First-principles data

[r²SCAN with HSE06's shift] a-Se₇₂Ge₂₈ (remark: a learned potential made the glass): real part of the refractive index at 1550 nm = 2.457
[r²SCAN with HSE06's shift] amorphous Sb30In7Te63 (remark: a learned potential made the glass; this method failed a lab check: Tauc gap, between like materials): calculated Tauc gap = 0.736 eV
[a learned potential] a-SiO₂-Al₂O₃ (27.4 mol% Al₂O₃, balance SiO₂): mass per unit volume = 2.408 g/cc, number density = 71.91 atoms/nm³, coordination number averaged over all cations = 4.094
[r2SCAN] a-SiO₂-La₂O₃-Al₂O₃ (24.7 mol% La₂O₃ and 8.7 mol% Al₂O₃, balance SiO₂) (remark: a learned potential made the glass): calculated band gap E_g including band-tail states = 4.54 eV
[r2SCAN] a-Ta₂O₅-Nb₂O₅-TiO₂-Ga₂O₃ (26.4 mol% Ta₂O₅, 24 mol% Nb₂O₅ and 9.6 mol% Ga₂O₃, balance TiO₂) (remark: a learned potential made the glass): total dielectric constant (electronic + ionic) = 19.1
[r2SCAN] a-Nb₂O₅-TeO₂ (33.3 mol% Nb₂O₅, balance TeO₂) (remark: a learned potential made the glass): total dielectric constant (electronic + ionic) = 25.6
[r2SCAN] a-La₂O₃-ZrO₂ (39.9 mol% La₂O₃, balance ZrO₂) (remark: a learned potential made the glass): total dielectric constant (electronic + ionic) = 24.5
[r2SCAN] amorphous Al₂O₃/CaO-doped SiO₂ (8.7 mol% Al₂O₃ and 8.7 mol% CaO) (remark: a learned potential made the glass): total dielectric constant (electronic + ionic) = 5.11
[r²SCAN+rVV10] a-HfO₂-Al₂O₃-ZrO₂-TiO₂ (17.7 mol% ZrO₂, 10.5 mol% Al₂O₃ and 5.5 mol% TiO₂, balance HfO₂) (remark: a learned potential made the glass): density (d) = 7.528 g/cc, E = 132 GPa, average number of nearest neighbors per cation = 5.95, mean bond length = 2.056 Å, energy of formation ΔE_f = -3.60 eV per atom
[r²SCAN+rVV10] a-Ta₂O₅-GeO₂-TiO₂ (27 mol% GeO₂ and 14.3 mol% TiO₂, balance Ta₂O₅) (remark: a learned potential made the glass): density (d) = 6.669 g/cc, E = 87.9 GPa, average number of nearest neighbors per cation = 5.28, mean bond length = 1.916 Å, energy of formation ΔE_f = -2.85 eV per atom
[r²SCAN+rVV10] amorphous Si73Al27 oxynitride with 62% N (remark: a learned potential made the glass): density (d) = 2.889 g/cc, E = 180 GPa, average number of nearest neighbors per cation = 4.07, mean bond length = 1.750 Å, energy of formation ΔE_f = -1.78 eV per atom
[r²SCAN with HSE06's shift] amorphous La₂O₃-doped HfO₂ (7.5 mol% La₂O₃) (remark: a learned potential made the glass): calculated Tauc gap = 5.58 eV, real part of the refractive index at 633 nm = 2.074
[r²SCAN+rVV10] a-Si₀.₇₆Zr₀.₁₅B₀.₀₉O₁.₁₅N₀.₅₄ (remark: a learned potential made the glass): density (d) = 2.994 g/cc, E = 117 GPa, average number of nearest neighbors per cation = 4.15, mean bond length = 1.747 Å, energy of formation ΔE_f = -2.32 eV per atom
[r²SCAN+rVV10] a-Si₀.₅₄H₀.₄₆ (density 1.951 g/cm³) (remark: a learned potential made the glass): E = 63.1 GPa, average number of nearest neighbors per atom = 4.00, mean bond length = 2.322 Å, energy of formation ΔE_f = 0.176 eV per atom, pressure = 4.1 GPa
[r2SCAN] amorphous Hf57Al23Zr13La7 oxide (remark: a learned potential made the glass): total dielectric constant (electronic + ionic) = 17.8
[r²SCAN with HSE06's shift] amorphous Sb30Ga12Se33Te25 (remark: a learned potential made the glass; this method failed a lab check: Tauc gap, between like materials): calculated Tauc gap = 1.00 eV
[r²SCAN with HSE06's shift] a-TiO₂-TeO₂ (49 mol% TiO₂, balance TeO₂) (remark: a learned potential made the glass): calculated Tauc gap = 3.75 eV, real part of the refractive index at 633 nm = 2.258
[r²SCAN+rVV10] amorphous Ge20Sn6Se39Te35 (remark: a learned potential made the glass): density (d) = 4.942 g/cc, E = 18.4 GPa, average number of nearest neighbors per atom = 2.56, mean bond length = 2.555 Å, energy of formation ΔE_f = -0.101 eV per atom
[r²SCAN with HSE06's shift] amorphous B₂O₃-doped SiO₂ (5.8 mol% B₂O₃) (remark: a learned potential made the glass): calculated Tauc gap = 8.13 eV, real part of the refractive index at 633 nm = 1.454
[r²SCAN+rVV10] a-As₄₀Se₃₉Ge₁₃Te₈ (remark: a learned potential made the glass): density (d) = 4.647 g/cc, E = 18.9 GPa, average number of nearest neighbors per atom = 2.66, mean bond length = 2.460 Å, energy of formation ΔE_f = -0.0378 eV per atom
[r2SCAN] amorphous Si51Y19Mg18Al12 oxynitride with 18% N (remark: a learned potential made the glass): total dielectric constant (electronic + ionic) = 9.14
[r²SCAN+rVV10] a-Ta₂O₅-Al₂O₃-SiO₂ (30.7 mol% Al₂O₃ and 24.6 mol% SiO₂, balance Ta₂O₅) (remark: a learned potential made the glass): density (d) = 5.605 g/cc, E = 95.9 GPa, average number of nearest neighbors per cation = 4.92, mean bond length = 1.869 Å, energy of formation ΔE_f = -3.05 eV per atom
[r2SCAN] a-HfO₂-Nb₂O₅-Ta₂O₅ (19.4 mol% Nb₂O₅ and 9.7 mol% Ta₂O₅, balance HfO₂) (remark: a learned potential made the glass): total dielectric constant (electronic + ionic) = 17.9
[r²SCAN+rVV10] a-In₀.₇₁Zn₀.₂₉O₁.₃₅₅ (remark: a learned potential made the glass): density (d) = 6.618 g/cc, E = 104 GPa, average number of nearest neighbors per cation = 5.25, mean bond length = 2.119 Å, energy of formation ΔE_f = -1.72 eV per atom
[r²SCAN+rVV10] a-Bi₂O₃-Ta₂O₅ (50 mol% Ta₂O₅, balance Bi₂O₃) (remark: a learned potential made the glass): E = 66.5 GPa, average number of nearest neighbors per cation = 5.68, mean bond length = 2.151 Å, energy of formation ΔE_f = -2.34 eV per atom
[r²SCAN with HSE06's shift] a-Se₃₉Ge₃₇Te₂₄ (remark: a learned potential made the glass): real part of the refractive index at 1550 nm = 3.297
[r²SCAN+rVV10] a-Te₇₄Se₂₀Ge₆ (remark: a learned potential made the glass): density (d) = 5.421 g/cc, E = 18.3 GPa, average number of nearest neighbors per atom = 2.34, mean bond length = 2.717 Å, energy of formation ΔE_f = 0.0751 eV per atom
[r2SCAN] amorphous B₂O₃-doped SiO₂ (7.5 mol% B₂O₃) (remark: a learned potential made the glass): total dielectric constant (electronic + ionic) = 3.67
[r²SCAN+rVV10] a-TiO₂-ZrO₂-TeO₂ (35 mol% TiO₂ and 6 mol% ZrO₂, balance TeO₂) (remark: a learned potential made the glass): density (d) = 4.986 g/cc, E = 60.6 GPa, average number of nearest neighbors per cation = 4.66, mean bond length = 1.955 Å, energy of formation ΔE_f = -2.01 eV per atom
[r²SCAN with HSE06's shift] amorphous La61Al39 oxide (remark: a learned potential made the glass): calculated Tauc gap = 5.33 eV, real part of the refractive index at 633 nm = 1.938
[r²SCAN with HSE06's shift] a-HfO₂-La₂O₃-TiO₂-Al₂O₃ (22.2 mol% TiO₂, 20.3 mol% La₂O₃ and 10.5 mol% Al₂O₃, balance HfO₂) (remark: a learned potential made the glass): calculated Tauc gap = 4.44 eV, real part of the refractive index at 633 nm = 2.055
[r²SCAN+rVV10] a-Si₅₀Se₃₃Ge₁₇ (remark: a learned potential made the glass): density (d) = 3.560 g/cc, E = 54.7 GPa, average number of nearest neighbors per atom = 3.35, mean bond length = 2.373 Å, energy of formation ΔE_f = -0.0491 eV per atom